DFT results

According to r2SCAN shifted to the HSE06 gap+SOC, PbAl2I2Br6 in C2/m has a refractive index in the long-wavelength limit of 1.94, an ε$_{∞}$ of 3.78, an index of refraction at 589 nm of 2.02, a zero-frequency electronic birefringence Δn(0) of 0.145, a birefringence at a wavelength of 589 nm of 0.179 and an Abbe coefficient of 16.
According to r2SCAN, orthorhombic CaCoSn$_{2}$ in Cmcm has a nearest-neighbour bond length d(Co–Sn) of 2.66 Å and a nearest-neighbour bond length d(Ca–Co) of 3.03 Å.
At the r2SCAN+rVV10 level, monoclinic RbSr$_{2}$PuBr$_{8}$ in P2/m shows a net magnetic moment μ of 0.42 μB/atom.
At the r2SCAN level, Zn2Te3O7(TeO3) in Pnma shows an average Zn Bader charge of 1.41 e, an average Te Bader charge of 2.40 e and an average O Bader charge of -1.24 e.
At the r2SCAN level, Ti4Co3Cu in Pmmm shows a stiffness matrix element C$_{44}$ of 43.4 GPa, a stiffness matrix element C$_{55}$ of 91.3 GPa and a stiffness matrix element C$_{66}$ of 91.1 GPa.
According to r2SCAN+rVV10, monoclinic Sr$_{2}$SnTe$_{2}$S$_{2}$ in P2$_{1}$/m has an average electron effective mass of 0.28 m_0.
At the r2SCAN+rVV10 level, tetragonal C$_{24}$H$_{20}$O$_{4}$PRe in I-4 shows a Re 5d electron count per atom (filled states) of 3.9, a DOS-weighted average of E − E$_{VBM}$ over occupied Re 5d states of -3.88 eV, a H 1s electron count per atom (filled states) of 0.7, a DOS-weighted average of E − E$_{VBM}$ over occupied H 1s states of -4.86 eV, a C 2p electron count per atom (filled states) of 2.9 and a DOS-weighted average of E − E$_{VBM}$ over occupied C 2p states of -3.78 eV.
At the r2SCAN level, YAgAs2 in I4/mmm shows a resistivity–mean free path product along the worst axis of 251 ×10⁻¹⁶ Ω m².